Simulation summary

r2SCAN meta-GGA predicts that a neutral N antisite on the C site (next to 1 H) in a sheet of CuC3NH4I (40 atoms per supercell) (remark: doubtful) has a CBM depth below vacuum of 3.30 eV. r2SCAN+D4 gives the (11-20) surface of NiAs-type AlP (P63/mmc) (7.2 Å film) an ionization potential (IP) of 5.97 eV. DFT (PBEsol) predicts that the (001) face of ZrTaO4 (zirconium tantalum oxide) (P2_1/c) (t_film = 5.3 Å) has an average DOS within approximately ±0.2 eV of the Fermi level of 0.495 states/eV per atom. MS-PBEl gives intermetallic Ca6NiRhCu2 (Pm) (remark: doubtful: it includes the strain energy of another functional's geometry) a formation energy of -0.06 eV per atom. SCAN gives Si10C9Br (Cm) (near pair) (remark: doubtful: it includes the strain energy of another functional's geometry) a defect pairing energy (negative when pairing is favourable) of -1.945 eV. HSE12s gives intermetallic MoCo2Ni (I-4m2) a net magnetization of 0.91 μB/atom. DFT-LDA predicts that the (11-20) surface of YPtP (P-6m2) (6.1 Å film) has an average DOS within approximately ±0.2 eV of the Fermi level of 0.389 states/eV per atom. PBEsol+SOC predicts that a (001) surface slab of Sc3Se (scandium selenide) (~8 Å thick, outermost Sc replaced by In) has an average DOS within approximately ±0.2 eV of the Fermi level of 0.783 states/eV per atom. r2SCAN-L gives MnCr2WO8 (manganese chromium tungsten oxide) (Cmmm) a computed band gap E_g of 0.00 eV. r2SCAN+rVV10 predicts that the (010) face of ZrTaC2 (zirconium tantalum carbide) (Pmmn) (t_film = 6.8 Å) (remark: doubtful: it includes the strain energy of another functional's geometry) has a surface energy γ of 1.86 J m-2. r2SCAN+rVV10 predicts that the BiAsS3 (001) surface (Pnma) (t_film = 6.5 Å) has a surface energy γ of 0.29 J m-2. HSE06 hybrid DFT gives Sn3Sb2As (I4/mmm) (remark: doubtful: it includes the strain energy of another functional's geometry) a formation energy of 0.04 eV per atom.